DFT results

[r²SCAN] TaW5Mo3 [P-1], neutral Mo vacancy (site 1 of 4), 36-atom cell: average outward movement of the atoms coordinating the defect site = -0.015 Å, largest host-atom relaxation distance = 0.029 Å
[r²SCAN] zinc-blende ZnPo, neutral zinc vacancy, 32-atom simulation cell: average outward movement of the atoms coordinating the defect site = -0.256 Å, largest host-atom relaxation distance = 0.256 Å
[HSE06] Na2CdSnBr6 (sodium cadmium tin bromide) [R3], neutral antisite bromine on the sodium sublattice (site 1 of 2), 30-atom simulation cell: average outward movement of the atoms coordinating the defect site = 0.113 Å, largest host-atom relaxation distance = 0.819 Å
[r2SCAN+rVV10] Ti2Mo2S5Te3 [P3m1], neutral sulfur vacancy (site 3 of 5), 36-atom simulation cell: average outward movement of the atoms coordinating the defect site = 0.838 Å, largest host-atom relaxation distance = 2.210 Å
[r²SCAN] CaFeO2Cl [C2/m], neutral iron vacancy, 30-atom simulation cell (remark: not the ground state): average outward movement of the atoms coordinating the defect site = 0.189 Å, largest host-atom relaxation distance = 0.305 Å
[r2SCAN+D3(BJ)] InTeI [C2/m], neutral antisite indium on the tellurium sublattice, 36-atom simulation cell: average outward movement of the atoms coordinating the defect site = -0.122 Å, largest host-atom relaxation distance = 1.101 Å
[r²SCAN] Zr6Sn2O (zirconium tin oxide) [P4/mnc], neutral antisite tin on the zirconium sublattice (14-fold site), 36-atom simulation cell: average outward movement of the atoms coordinating the defect site = 0.450 Å, largest host-atom relaxation distance = 0.451 Å
[r²SCAN] CaCoAsO4F [C2/c], neutral calcium vacancy, 32-atom simulation cell: average outward movement of the atoms coordinating the defect site = 0.153 Å, largest host-atom relaxation distance = 0.236 Å